Computed values

Task: estimate the DFT-LDA result for the (110) surface of RhIrMnHf (F$\bar{4}$3m, No. 216) (8.9 Å thick film).
Answer: density of states within about 0.2 eV of the Fermi level 0.624 states/eV per atom, spin polarisation near the Fermi level 9.56 % and largest spin moment on one atom 3.816 μB